With r2SCAN+rVV10, we obtain for FeW4(N2)2(N3)22Br in P1 a ΔH_f of 0.5 eV per atom. Calculations on triclinic Cs2PtTe2S in P-1 with r2SCAN+rVV10 yield a bulk modulus of 19 GPa. Calculations on orthorhombic hafnium germanide HfGe in Cmcm with r2SCAN+rVV10 yield a magnetic moment of 0.0 μ_B/atom. With r2SCAN+rVV10, we obtain for monoclinic barium neodymium aluminum oxide Ba2NdAlO5 in P21 a D_calc of 5.89 g/cc and a formation energy ΔE_cp relative to the most competing phases of 13 meV per atom. Calculations on cubic yttrium oxide with HSE06 yield a calculated smallest direct gap of 5.68 eV. Experimentally, it has a band gap of 5.6 eV (approximate). Calculations on the (0 1 1) facet of monoclinic Os-Pd-Au-Sn compound OsPd8Au3Sn12 in P2/m with r2SCAN yield a work function Φ of 4.5 eV. Calculations on H_i in cubic Hf-Fe-Sn compound HfFeSn in F-43m with r2SCAN (remark: in a cell of 12 atoms) yield a binding energy of a single interstitial H atom of 0.09 eV and a lattice volume expansion due to a single hydrogen interstitial of 0.5 Å³. With r2SCAN, we obtain for ZnAlAsS in R3m a bulk modulus of 74 GPa. With r2SCAN, we obtain for tetragonal lanthanum ruthenium osmium silicide LaRuOsSi2 in P4/nmm a calculated bandgap energy of 0.0 eV. With r2SCAN+rVV10, we obtain for Pb3Hf5Si8O32 in P-4m2 a ΔH_f of -2.9 eV per atom. With r2SCAN, we obtain for tetragonal hafnium vanadium silicide Hf2VSi2 in P4/mbm a mean atomic volume of 16 Å³ per atom. Calculations on cubic Hf-Ta-Os compound Hf2TaOs in Fm-3m with r2SCAN yield a bulk modulus of 168 GPa.